Within PBEsol+DMFT, a substitutional P impurity at the As site (PAs) in YFe$_4$As$_2$ (P4$_2$/mnm) (1 in 8) is found to have a largest persistent d-electron local moment in the paramagnet of 1.561 μ_B and a largest instantaneous d-shell moment m$_{inst}$ of 2.266 μ_B. Within PBEsol+DMFT, Nb4CoIr3 (Pm) is found to have a largest persistent d-electron local moment in the paramagnet of 0.205 μ_B, a largest instantaneous d-shell moment m$_{inst}$ of 1.724 μ_B and a quasiparticle mass enhancement of 1.159. A substitutional Ru impurity at the Ir site (RuIr) in HfMnIr$_2$ (Fm-3m) (1 in 16) was studied in PBEsol+DMFT, where its largest persistent d-electron local moment in the paramagnet equals 4.019 μ_B and its largest instantaneous d-shell moment m$_{inst}$ equals 4.112 μ_B. Within PBEsol+DMFT, a substitutional Fe impurity at the Mn site (FeMn) in Ni2In-type MnCoGe (8.33% Fe) is found to have a largest persistent d-electron local moment in the paramagnet of 3.157 μ_B and a largest instantaneous d-shell moment m$_{inst}$ of 3.393 μ_B. Within PBEsol+DMFT, a substitutional Si impurity at the O site (SiO) in SrRu$_2$O$_6$ (P-31m) (16.7% Si) is found to have a largest persistent d-electron local moment in the paramagnet of 0.371 μ_B and a largest instantaneous d-shell moment m$_{inst}$ of 1.611 μ_B. A substitutional Ni impurity at the Pd site (NiPd) (site 1 of 2) in CoPd (P-6m2) (25% Ni) was studied in PBEsol+DMFT, where its largest persistent d-electron local moment in the paramagnet equals 1.495 μ_B and its largest instantaneous d-shell moment m$_{inst}$ equals 1.850 μ_B. Within PBEsol+DMFT, a substitutional Ga impurity at the Cu site (GaCu) in infinite-layer CaCuO$_2$ (1 in 8) is found to have a largest persistent d-electron local moment in the paramagnet of 0.570 μ_B and a largest instantaneous d-shell moment m$_{inst}$ of 0.922 μ_B. Mn$_2$GeS$_4$ (I4$_1$/amd) was studied in PBEsol+DMFT, where its largest persistent d-electron local moment in the paramagnet equals 2.652 μ_B and its largest instantaneous d-shell moment m$_{inst}$ equals 3.023 μ_B.